Simulation summary

We ran PBEsol ΔSCF on r2SCAN+rVV10 geometries on an O atom (in F4HOW; bonded to H and W, and to Ga of the surface) of the adsorbed product of the step O-WF5* + H2O → O-WF4(OH)* + HF (earlier: WF6 binds at O-H and loses F as HF) on InGaZnO₄ (amorphous, 6.9 surface OH per nm²) (coverage 0.86 per nm²) (remark: not checked against measurements; one small patch, and a learned potential made the glass; the surface is metastable, as it has a lower form; the product may have lower forms) and found that its O 1s core-level shift with respect to O bound to 2 H atoms in gaseous H₂O is -2.26 eV. When the reaction O-H* + SiMe3(NMe2) → O-SiMe2(NMe2)* + CH4 (first ligand exchange) on hydroxylated α-cristobalite SiO₂(101) with 4.9 single silanols per nm² (1.63 nm² cell) is calculated with ωB97M-V//r2SCAN+rVV10 with a CCSD(T) cluster correction (remark: not checked against measurements), the E_ads of the unreacted molecule (negative = bound) is -0.94 eV, the ΔE_rxn from the separated reactants to the separated products is -1.90 eV, the product-complex energy relative to the separated reactants (products adsorbed, not yet desorbed) is -2.02 eV and the desorption energy E_des (gaseous product) is 0.12 eV.